Simulation summary

When gaseous Ti(GeH3)Cl3 (name: trichloro(germyl)titanium) is calculated with ωB97X-D3(BJ), the distance between the titanium and germanium atoms is 2.540 Å, the Ti–Cl distance (center to ligand) is 2.167 Å, the bond angle ∠(Cl–Ti–Cl) is 118 ° and the angle between the Ti–Cl and Ti–Ge bonds is 98 °.